Simulation summary

crystal & symmetry & system & functional & remark & result \\
\hline
monoclinic HfO$_2$ & P2$_1$/c, No. 14 & titanium substituting for hafnium (TiHf), neutral, averaged over directions & r2SCAN + T-matrix and Boltzmann transport & this method missed its lab check; the host's anharmonic force constants fit less well than usual & lattice thermal conductivity at 300 K (1e17 defects/cm³) 13.0 W/(m K); lattice thermal conductivity at 300 K (1e18 defects/cm³) 13.0 W/(m K); lattice thermal conductivity at 300 K (1e19 defects/cm³) 12.9 W/(m K); lattice thermal conductivity at 300 K (1e20 defects/cm³) 12.2 W/(m K); lattice thermal conductivity at 300 K (1e21 defects/cm³) 8.55 W/(m K) \\
gas-phase dissociative ionization e⁻ + Ga(SMe)3 → Ga(SMe)2 + SMe⁺ + 2 e⁻ & - & - & r2SCAN-D4//ωB97X-D3(BJ) & not checked against measurements & thermochemical threshold energy at 0 K 12.31 eV \\
F interstitial in amorphous In-Ga-O (In:Ga = 3:1) & - & at a site where it rests at charge -1 as a fluoride ion, with F bonded to In at 2.07 Å, In at 2.08 Å, Fermi level at the conduction band minimum, against ½F2 & DD-PBE0 & a learned potential made the glass; not checked against measurements; one site in one model & formation energy (charge -1) -3.05 eV \\
gas-phase conversion of NbF$_5$ to Nb(CH$_3$O)F$_4$ via protonolysis by CH$_3$OH with release of HF & - & - & ωB97X-D3(BJ) & - & Nb-O distance (new bond in the first product) 1.83 Å; Nb-O Mayer bond order (new bond in the first product) 1.09; Hirshfeld charge on the Nb in the first product 1.10 e; H-F distance (new bond in the second product) 0.93 Å; H-F Mayer bond order (new bond in the second product) 0.97 \\
bond cleavage in Si$_2$H$_6$* giving SiH$_3$SiH$_2$* + H* on Si-terminated C54-TiSi$_2$(111) after preadsorption of 8.8 Br atoms nm⁻² & - & 1.36 nm² cell & harmonic transition-state theory on r2SCAN+rVV10//rev-vdW-DF2 & the same calculation in rev-vdW-DF2 missed its lab check on clean surfaces' barriers; the layer has a lower arrangement that the search missed; the surface itself rearranges; the search may have missed a lower arrangement of the layer; may include a further rebuilding of the surface; the layer is metastable & log10 of the reaction probability per collision from the gas (300 °C, if the layer doesn't block it) -15.1 \\
O/diamond(100), coverage 7.9 O nm⁻², adsorbed on the clean 2×1 reconstruction with symmetric dimers & - & 1.01 nm² cell & r2SCAN+rVV10 & a rebuilt layer, which a real surface needn't reach; r2SCAN+rVV10's magnetism here may be an artefact; this method missed its lab check on level shifts & highest occupied level of the slab (relative to vacuum) -7.63 eV; lowest unoccupied level of the slab (relative to vacuum) -4.98 eV \\
the gas-phase reaction Al(CH3CH(CH2)CH3)2(CH2CHCH2) → Al(CH3CH(CH2)CH3)(CH2CHCH2)(CH3CHCH2) + CH3 & - & - & r2SCAN+rVV10//PBE0-D3(BJ) & not checked against measurements & reaction enthalpy at 298 K 296.4 kJ/mol \\
an isolated pair of neutral Si and Au atoms & - & lowest electronic state found, head-on collision, by centre-of-mass energy & scalar-relativistic MP2 & not checked against measurements & distance of closest approach (at 1000 eV) 0.578 Å \\
a single Ir adatom on Mo(110), with half a layer of O in threefold hollows (2×1) & - & - & RPBE & the same calculation in r2SCAN+rVV10 missed its lab check on metal adatoms; the adatom is metastable, as it's lower once it enters or rearranges the surface & adsorption energy from the free atom (negative if bound) -4.993 eV \\
a-SiO$_2$ (4.1 OH/nm²) & - & reaction O-[C4H12NSi]* + TiCl4 → O-TiCl3* + [C4H12NSi]Cl at a full inhibitor layer of bis(dimethylamino)dimethylsilane (bound by SiMe2(NMe2)2 + H* → SiC4H12N* + C2H7N; 2.1 per nm²), less one molecule per cell,, 1.45 nm² cell, gas at 10 Pa & transition-state theory on optB88-vdW//r2SCAN+rVV10 & not checked against measurements; one patch of a glass that a learned potential made; the reference layer relaxed to a lower form; the slab has a lower form; with estimated vibrations & log10 of the rate constant of the reaction from the adsorbed state in s⁻¹ (250 °C) -2.9 \\
a-InGaZnO (In:Ga:Zn = 2:1:2) & - & O atom (of a hydroxyl; neighbours Zn at 2.03 Å (which has 5 O), In at 2.10 Å (5 O), Zn at 2.32 Å (6 O); H at 0.990 Å; 0.99 Å from the defect) at an O vacancy holding two H (charge +2; as one H on metal and a hydroxyl; the missing O was bonded to 3 In and 1 Ga; nearest metals Ga at 1.8 Å, In at 2.3 Å, In at 2.5 Å, In at 2.5 Å and Ga at 3.6 Å) & r2SCAN & such values missed their lab check; a learned potential made the glass; the sign means little, as η is near 1 & quadrupole coupling C_Q of ¹⁷O -4.97 MHz; field-gradient asymmetry η 1 \\
amorphous InGaZnO$_4$ at zero adsorbate coverage & - & etch step *Zn + *OH + HF(g) → *Zn-F + H2O(g) (HF turning OH into H2O, with its F going to Zn; once the site has reacted with 1 HF), 1.16 nm² cell & r2SCAN+rVV10 & one patch of a glass that a learned potential made; the saddle may be that of another motion & zero-point correction to the activation barrier (from an intermediate) 0.05 eV; zero-point correction to the transition-state energy (relative to the separated reactants) 0.08 eV \\
an N dangling bond (backed by two Si) near the interface of Si3N4 on the polar faces of GaN & - & 2.4 Å into the amorphous Si3N4 from interface 2, the N face, (000-1), of GaN against Si3N4, total charge +1, reaction: N-H + H on an anion → bare N + H2 & HSE06 + transition-state theory with a kT/h prefactor & one path at one site in one model; the atom ends bonded to another, not bare; not checked against measurements & log10 of the zero-point-corrected reverse rate per second (at 125 °C) 1.0; log10 of the zero-point-corrected reverse rate per second (at 400 °C) 6.1 \\
clean (0001) surface of ruthenium & - & Hf atom (in C6H18HfN3; bonded to 3 N, and to 3 Ru of the surface) of the adsorbed product of the step Hf(NMe2)4 → Hf(NMe2)3* + NMe2*, coverage 0.99 per nm² & PBEsol ΔSCF on r2SCAN+rVV10 geometries & not checked against measurements; the product may have lower forms; less sure for a transition metal in a compound & core-level Hf 4f7/2 binding-energy shift (relative to Hf bonded to 4 N in gaseous Hf(NMe2)4, after adding the adsorbate-free surface's work function) -0.05 eV \\
O interstitial in amorphous Ga-Zn-O (Ga:Zn = 2:1) & - & at a site where it rests at charge 0 as a peroxide ion, with O bonded to Ga at 1.89 Å, Zn at 2.10 Å, and O bonded to Ga at 1.95 Å, Zn at 2.16 Å, Zn at 2.22 Å & HISS & a learned potential made the glass; not checked against measurements, and a related check on crystals missed; one site in one model; includes a lasting rearrangement of the glass & transition level below conduction band (0/-2) 2.06 eV; transition level above valence band (0/-2) 2.18 eV \\
β-Ga$_2$O$_3$(010) prehydroxylated to 5.8 terminal and 5.8 bridging OH per nm² and then modified by exchanging 0.7 OH per nm² for Br & - & 1.37 nm² cell & HSE06//r2SCAN+rVV10 & - & highest occupied level of the slab's upper half (relative to vacuum) -7.76 eV; lowest unoccupied level of the slab's upper half (relative to vacuum) -3.40 eV \\
the aqueous cleavage of the Si-C bond of SiF3-CH3 (a cluster model of a low-k organosilicate) by HF & - & 3 further explicit waters, etchant at 1 mol/L, associative path & r2SCAN-D4/SMD//B3LYP-D4 & this method missed its lab check; the change with temperature is unreliable & log10 of the Eyring rate per bond in s⁻¹ (80 °C, 1 mol/L of etchant) -7.0 \\
RuCl₂(CO)₃ adsorbed on the (100) facet of RuAl with Al as the terminating layer & - & - & rev-vdW-DF2 & some starts fell apart, so it may be short-lived & zero-point energy change on adsorption -0.02 eV; net Bader charge on the adsorbate -1.85 e; work function change on adsorption (one adsorbate per 1.07 nm²) 0.90 eV; highest harmonic wavenumber of the adsorbate 2021 cm-1 \\
reaction Ta((CH3)3CN)(N(CH3)2)3* → Ta((CH3)3CN)(N(CH3)2)2* + N(CH3)2* on Al-terminated Al3Ta(110) & - & - & rev-vdW-DF2 & - & Ta-N distance in the transition state (breaking bond) 3.28 Å; magnitude of the transition state's imaginary frequency (rigid slab) 106 cm-1; net Bader charge on the adsorbate in the transition state -1.53 e; zero-point correction to the forward barrier -0.06 eV \\
bare Co(0001) & - & reaction [C5H7O2]* + CoCp2 → C5H5* + [C5H7O2]Co(C5H5)* (CoCp2 = bis(cyclopentadienyl)cobalt) at a full inhibitor layer of acetylacetone (enol) (bound by Hacac → C5H7O2* + ½ H2; 2.7 per nm²), 1.47 nm² cell & rev-vdW-DF2//r2SCAN+rVV10 & not checked against measurements; a structure isn't fully relaxed; from a constrained structure, not a true saddle & transition-state energy (relative to the separated reactants) 3.14 eV; activation barrier (from the adsorbed state) 3.73 eV \\
gaseous Cr(iPr-fmd)3 & - & iPr-fmd: N,N'-diisopropylformamidinato & ωB97M-V//PBE0-D3(BJ) & - & ground-state spin multiplicity 4 \\
monoclinic ZrO$_2$ & P2$_1$/c, No. 14 & mercury substituting for zirconium (HgZr), net spin 1 μB at charge +1 and 0 μB at charge 0, in a metastable form at charge +1 & DD-r2SCAN & the host also self-traps holes; such values missed their lab check & vertical emission energy if radiative (hole capture at charge 0) 0.39 eV; vertical photoionization energy (hole release from charge +1) 2.30 eV \\
Zn and Zr co-doped wurtzite AlN (16.7% and 16.7% of cation sites, respectively) & - & (0001) film at +2% biaxial strain, one quasi-random Al32Zn8Zr8N48 cell & r2SCAN & not checked against measurements & longitudinal sound speed along c at open circuit 8.13 km/s \\
entrance-channel complex of the gas-phase Si(CH$_3$)$_3$(OCH$_3$) + C$_6$H$_5$OH → Si(CH$_3$)$_3$(OC$_6$H$_5$) + CH$_3$OH reaction & - & singlet; second reactant: a molecular model of a phenolic hydroxyl; surface modeled: an oxidised carbon mask, or a resist & r2SCAN-D4//ωB97X-D3(BJ) & not checked against measurements & enthalpy at 298 K relative to the separated reactants -34.7 kJ/mol \\
Zr$_2$Al$_2$O$_7$ in the amorphous state & - & reaction Al-O + HF → Al-F + H-O of one molecule with one Al-O bond, at one 1.75 Å bond picked for a low transition state, with the attacked Al bonded to 4 O, and the leaving O to 2 Al and 1 Zr at angles of 108° and 112° to the bond, before the molecule comes & r2SCAN+rVV10 & a learned potential made the glass & Bader charge of the attacked Al 2.48 e; Bader charge of the leaving O -1.62 e \\
c-Si & - & substitutional fluorine (FSi) & r2SCAN with HSE06 band edges & - & transition level above valence band (+1/0) 0.48 eV; transition level below conduction band (+1/0) 0.66 eV; transition level above valence band (0/-1) 1.01 eV; transition level below conduction band (0/-1) 0.13 eV \\
third transition state in the aqueous cleavage of the Si-Si bond of Si(OSiH3)3-SiH3 (a cluster model of silicon under its native oxide) by HF & - & 3 further explicit waters, etchant at 1 mol/L, associative path; at this point: H transfer & B3LYP-D4/C-PCM & - & Si-Si distance (bond to the leaving group) 3.881 Å; magnitude of the imaginary frequency 190 cm-1 \\
tetragonal MoSi$_2$ & I4/mmm, No. 139 & vacancy-assisted gold migration, on Si's site, paired with a vacancy of Si & optB86b-vdW on r2SCAN geometries & not checked against measurements; may not be converged with the cell's size & solute-vacancy binding energy (positive if they attract) -0.17 eV \\
reaction star-C4* → CCC* + C* on Ni/Si-terminated NiSi(111) & - & star-C4: three bare carbon atoms around a fourth & rev-vdW-DF2 & the surface itself rearranges & C-C distance in the transition state (breaking bond) 2.17 Å; magnitude of the transition state's imaginary frequency (rigid slab) 341 cm-1; net Bader charge on the adsorbate in the transition state -4.08 e; zero-point correction to the forward barrier -0.07 eV \\
wurtzite-structure AlN with 4.17% of its cation sites occupied by Fe & - & stress-free, one quasi-random Al46Fe2N48 cell & LDA & not checked against measurements & lattice constant a 3.092 Å; lattice constant c 4.951 Å \\
the fifth transition state in the aqueous oxidation of the Ge-Sn bond of GeF3-SnH3 (a cluster model of GeSn) by peracetic acid & - & 3 further explicit waters, etchant at 1 mol/L, multistep oxidation; at this point: Ge-O forms and O-O breaks & B3LYP-D4/C-PCM & - & Ge-Sn distance (bond to the leaving group) 4.059 Å; magnitude of the imaginary frequency 454 cm-1; Ge-O distance (forming bond) 2.414 Å; angle between the forming bond and the bond to the leaving group 53 degrees \\
an interstitial O2 molecule in amorphous In-Ga-Zn oxide (In:Ga:Zn = 3:1:2) & - & charge 0, as a triplet O2 molecule, with O bonded to no metal, and O bonded to no metal & r2SCAN & a learned potential made the glass & O-O bond length 1.205 Å; highest harmonic wavenumber of the defect's atoms, with the host held 1597 cm-1; mean Bader charge of that O -0.03 e \\